First-principles data

Formula	Symmetry	Theory	Volume [Å³ per atom]
tetragonal FeAuO2	P42/mcm	r²SCAN+U	15